Computed values

Compound	Symmetry	System	Theory	Result
Hg3S2Te	P3m1	-	LDA	lattice parameter along the a axis 4.253 Å; lattice parameter c 10.52 Å; mass density 7.997 g/cc; avg. NN distance rNN 2.558 Å; shortest interatomic distance 2.483 Å
cadmium(II) telluride	-	Zn_Cd, substituted fraction x = 1/16	LDA	lattice parameter along the a axis 6.396 Å; average nearest-neighbor distance at the 4-coordinate dopant site 2.623 Å; change in average atomic volume -1.240 %